{"formula": "NaAlI₄ (sodium tetraiodoaluminate)", "sg": "I4̄, tetragonal", "xc": "SG4", "remark": "doubtful: it relaxed to a cell whose proportions differ from the given one's by over 8%", "lowest optical phonon at the zone centre (negative if imaginary) [cm⁻¹]": 14.21}
{"formula": "LaAlSeS", "sg": "Pm, monoclinic", "case": "biaxial ε∥ = -0.8%, (001) plane", "xc": "DFT-HSE06", "lowest optical phonon at the zone centre (negative if imaginary) [cm⁻¹]": 122.2}